We ran r2SCAN+rVV10 on bromine-exchanged hydroxylated α-Al2O3(0001) (15.3 bridging OH nm⁻², 10.2 nm⁻² of them replaced by Br) (in-plane supercell area: 1.37 nm2) (remark: a rebuilt layer, which a real surface needn't reach) and found that its mean Bader charge before the modification (lifted surface Al bonded to 4 Br of the added atoms) is 2.60 e and its mean Bader charge after the modification (lifted surface Al bonded to 4 Br of the added atoms) is 2.37 e. We ran optB88-vdW//rev-vdW-DF2 on the reaction Ru(C2H5)* + O* → Ru(CH3CH)* + OH* on Ru(10-15) (remark: the same calculation in rev-vdW-DF2 missed its lab check) and found that its activation barrier from the separately adsorbed reactants is 1.17 eV.